α-cristobalite SiO2(101) with 4.9 single silanols per nm², C atom (bonded to 3 H and C; one of 2 alike) of intact adsorbed InMe2(OiPr), coverage 0.61 per nm² | PBEsol ΔSCF on r2SCAN+rVV10 geometries (remark: its lab check passed, but had no case like this; at best metastable, as a reacted form is lower) | BE(C 1s) relative to E_vac of the surface prior to adsorption (single-line experimental calibration): 290.11 eV
fluorinated monoclinic HfO2(001), with 7.6 bridging F per nm², C atom (bonded to 3 H and Si; one of 3 alike) of intact adsorbed SiMe3(NMe2), coverage 0.95 per nm² | r2SCAN ΔSCF on r2SCAN+rVV10 geometries (remark: its lab check passed, but had no case like this; one of several forms of this termination; the surface is metastable, as it has a lower form) | BE(C 1s) relative to E_vac of the surface prior to adsorption (single-line experimental calibration): 289.64 eV
β-Si3N4(0001) with 6.0 NH2 and 6.0 NH per nm², C atom (in C5H4F3O2, which has no bond to the surface; bonded to 3 H and C) of reacted trifluoroacetylacetone (enol) (split into C5H4F3O2 (with no bond to the surface) and H (on N)), coverage 0.67 per nm² | r2SCAN ΔSCF on r2SCAN+rVV10 geometries (remark: its lab check passed, but had no case like this; other products may be lower) | BE(C 1s) relative to E_vac of the surface prior to adsorption (single-line experimental calibration): 289.10 eV
bare Ru(0001) slab, C atom (bonded to 2 C and 2 Co) of intact adsorbed dicobalt hexacarbonyl tert-butylacetylene, θ = 0.63 nm⁻² | RPBE ΔSCF on r2SCAN+rVV10 geometries (remark: its lab check passed, but had no case like this; partly dissociated, with a bond stretched by over 18%) | E_B(C 1s) (E_F = 0, calibrated to one experimental line): 283.33 eV
H-terminated Si₀.₅Ge₀.₅(100)-(2×1) (one H per dimer atom), C atom (in C4H12NSi; bonded to 3 H and C; one of 2 alike) of the adsorbed product of the step Si-H* + SiH2(NEt2)2 → Si-SiH2(NEt2)* + HNEt2, θ = 0.82 nm⁻² | PBEsol ΔSCF on r2SCAN+rVV10 geometries (remark: its lab check passed, but had no case like this; one random arrangement of the alloy; the product may have lower forms) | BE(C 1s) relative to E_vac of the surface prior to adsorption (single-line experimental calibration): 289.41 eV
hydroxylated monoclinic ZrO2(-111), with 4.5 bridging OH per nm², C atom (bonded to H and 2 C; one of 5 alike) of intact adsorbed benzaldehyde, coverage 0.75 per nm² | PBEsol ΔSCF on r2SCAN+rVV10 geometries (remark: its lab check passed, but had no case like this; a bond of the surface opens) | BE(C 1s) relative to E_vac of the surface prior to adsorption (single-line experimental calibration): 289.55 eV
bare TiN(100), C atom (bonded to 3 F, and to Ti of the surface) of intact adsorbed CF3, coverage 0.86 per nm² | PBEsol ΔSCF on r2SCAN+rVV10 geometries (remark: its lab check passed, but had no case like this) | E_B(C 1s) (E_F = 0, calibrated to one experimental line): 289.48 eV
bare W(110) slab, C atom (bonded to H, 2 C and Mo, and to W of the surface; C-C 1.43 Å, C-Mo 2.26 Å, C-surface W 2.45 Å) of intact adsorbed Mo(C6H6)2, θ = 0.88 nm⁻² | RPBE ΔSCF on r2SCAN+rVV10 geometries (remark: its lab check passed, but had no case like this; partly dissociated, with a bond stretched by over 18%) | E_B(C 1s) (E_F = 0, calibrated to one experimental line): 284.86 eV
bare Pt(111) slab, C atom (in C2H5Ga; bonded to 3 H and C) of reacted GaEt3 (split into C2H5Ga (on Pt) and 2 × C2H5 (on Pt)), θ = 0.94 nm⁻² | RPBE ΔSCF on r2SCAN+rVV10 geometries (remark: its lab check passed, but had no case like this; other products may be lower; a charge-transfer final state, so the main line may lie higher) | E_B(C 1s) (E_F = 0, calibrated to one experimental line): 284.57 eV
pristine rutile TiO₂(110), C atom (in C2H5; bonded to 3 H and C) of the adsorbed product of the step ZnEt2 → ZnEt* + Et*, θ = 0.87 nm⁻² | HSE06 ΔSCF on r2SCAN+rVV10 geometries (remark: its lab check passed, but had no case like this; the product may have lower forms) | BE(C 1s) relative to E_vac of the surface prior to adsorption (single-line experimental calibration): 289.97 eV
bare NiSi(010), in the setting Pnma, whose b is the shortest axis, C atom (bonded to 3 H and C; one of 9 alike) of intact adsorbed Ta(NtBu)(NEt2)3, coverage 0.44 per nm² | PBEsol ΔSCF on r2SCAN+rVV10 geometries (remark: its lab check passed, but had no case like this; the thin slab distorts; the surface is metastable, as it has a lower form) | E_B(C 1s) (E_F = 0, calibrated to one experimental line): 285.57 eV
θ-TaN(0001), with a full layer of NH in the places of the next N, C atom (in C6H18HfN3; bonded to 3 H and N; one of 6 alike) of the adsorbed product of the step N-H* + Hf(NMe2)4 → N-Hf(NMe2)3* + HNMe2, coverage 1.12 per nm² | PBEsol ΔSCF on r2SCAN+rVV10 geometries (remark: its lab check passed, but had no case like this; an idealized termination; the program warned about the relaxation's electronic state; the slab is probably too thin, so it may be 0.4 eV off; the product may have lower forms; the hole is probably overscreened in this small cell) | E_B(C 1s) (E_F = 0, calibrated to one experimental line): 285.62 eV
hydroxylated α-Al₂O₃(0001) (15.3 bridging OH/nm²), C atom (in C4H10AlO; bonded to 3 H and C; one of 2 alike) of the adsorbed product of the step O-AlEt2* + H2O2 → O-AlEt(OEt)* + H2O (earlier: AlEt3 monomer binds at O-H and loses Et as C2H6), θ = 0.73 nm⁻² | r2SCAN ΔSCF on r2SCAN+rVV10 geometries (remark: its lab check passed, but had no case like this; the product may have lower forms) | BE(C 1s) relative to E_vac of the surface prior to adsorption (single-line experimental calibration): 288.81 eV
clean Ge(100)-p(2×2) with buckled dimers, C atom (bonded to H, 2 C and Hf; one of 5 alike) of intact adsorbed HfCp(NMe2)3, θ = 0.78 nm⁻² | r2SCAN ΔSCF on r2SCAN+rVV10 geometries (remark: its lab check passed, but had no case like this; partly dissociated, with a bond stretched by over 18%; less sure, as electrons probably drifted into a level that the hole pulls down) | BE(C 1s) relative to E_vac of the surface prior to adsorption (single-line experimental calibration): 290.14 eV
bare Si(111), with adatoms and rest atoms (2×2), C atom (bonded to H and 2 C; one of 2 alike) of intact adsorbed pyridine, coverage 0.65 per nm² | HSE06 ΔSCF on r2SCAN+rVV10 geometries (remark: the real surface's full reconstruction is left out) | BE(C 1s) relative to E_vac of the surface prior to adsorption (single-line experimental calibration): 288.86 eV
hydroxyl-terminated wurtzite ZnO(0001) with bridging OH at a surface density of 5.6 nm⁻², C atom (in C2H5Zn; bonded to 2 H, C and Zn) of reacted ZnEt2 (split into C2H5Zn (on O) and C2H5 (on Zn)), θ = 0.92 nm⁻² | r2SCAN ΔSCF on r2SCAN+rVV10 geometries (remark: its lab check passed, but had no case like this; the slab has an unscreened polarization field; the slab's own field lowers the top's lines by roughly 0.2 eV against the substrate's; other products may be lower) | BE(C 1s) relative to E_vac of the surface prior to adsorption (single-line experimental calibration): 286.91 eV
Mo(110)-(2×1) with 0.5 ML of O in threefold hollow sites, C atom (in C3H7O; bonded to H, O and 2 C) of reacted Ti(OiPr)4 (split into C9H21O3Ti (on Mo and O) and C3H7O (on Mo)), θ = 0.55 nm⁻² | RPBE ΔSCF on r2SCAN+rVV10 geometries (remark: its lab check passed, but had no case like this; other products may be lower) | E_B(C 1s) (E_F = 0, calibrated to one experimental line): 286.15 eV
bare Co(0001) slab, C atom (bonded to 3 H and C; 2.7 Å above the adsorbate-free surface's top heavy atom) of intact adsorbed AlEt3, θ = 1.19 nm⁻² | PBEsol ΔSCF on r2SCAN+rVV10 geometries (remark: its lab check passed, but had no case like this; partly dissociated, with a bond stretched by over 18%; at best metastable, as a reacted form is lower) | E_B(C 1s) (E_F = 0, calibrated to one experimental line): 284.30 eV
clean C54 TiSi₂(001) surface, C atom (in C3H8N; bonded to 3 H and N) of reacted Ti(NEtMe)4 (split into C9H24N3Ti (on Si and Ti) and C3H8N (on Ti)), θ = 0.64 nm⁻² | PBEsol ΔSCF on r2SCAN+rVV10 geometries (remark: its lab check passed, but had no case like this; the thin slab distorts; the surface is metastable, as it has a lower form; other products may be lower) | E_B(C 1s) (E_F = 0, calibrated to one experimental line): 285.23 eV